DFT results

DFT (r2SCAN) predicts that monoclinic U2Mo2C3 (C2/m, no. 12) has a crystallographic density Dx of 11.61 g/cm3, a ΔE vs. competing phases of 34 meV atom⁻¹, a cohesive energy of 6.72 eV atom⁻¹ and a total DOS at the Fermi energy of 0.83 per eV per atom.
HSEsol gives RbCd17Zn17InSe36 (P1) a crystallographic density Dx of 5.51 g/cm3 and a ΔE vs. competing phases of 40 meV atom⁻¹.
DFT (PBEsol) predicts that hexagonal V3Re4N6 (P-6m2, no. 187) has a crystallographic density Dx of 12.92 g/cm3, a ΔE vs. competing phases of 23 meV atom⁻¹ and a total DOS at the Fermi energy of 0.27 per eV per atom.
DFT (r2SCAN) predicts that BaPbBi4NiTiSi12O36 (P3) has a crystallographic density Dx of 4.93 g/cm3, a ΔE vs. competing phases of 33 meV atom⁻¹ and a cohesive energy of 5.82 eV atom⁻¹.
r2SCAN+rVV10 predicts that tetragonal Cu3In2AlTe6 (I-42d, no. 122) has a crystallographic density Dx of 5.81 g/cm3, a ΔE vs. competing phases of 4 meV atom⁻¹ and a cohesive energy of 3.39 eV atom⁻¹.
r2SCAN+rVV10 gives rhombohedral BN (R3m, no. 160) a crystallographic density Dx of 3.51 g/cm3, a ΔE vs. competing phases of 29 meV atom⁻¹ and a cohesive energy of 6.93 eV atom⁻¹. In the lab, BN (cubic, F-43m) shows a density of 3.48 g/cm³ (theoretical full density) and a cohesive energy of 309 kcal/mol (four-coordinate structure).
r2SCAN+rVV10 predicts that cubic ZnS (Pa-3, no. 205) has a crystallographic density Dx of 4.52 g/cm3, a ΔE vs. competing phases of 138 meV atom⁻¹ and a cohesive energy of 3.22 eV atom⁻¹. Experimentally, ZnS (phase not stated) has a cohesive energy of 615.51 kJ/mol (enthalpy of atomisation at 298.15 K). Experimentally, ZnS (wurtzite, P63mc) has a density of 4.075 g/cm³.
DFT (r2SCAN) gives cubic Mg9Ni7Sn8 (F-43m, no. 216) a crystallographic density Dx of 5.63 g/cm3, a ΔE vs. competing phases of 68 meV atom⁻¹, a cohesive energy of 3.29 eV atom⁻¹ and a total DOS at the Fermi energy of 0.49 per eV per atom.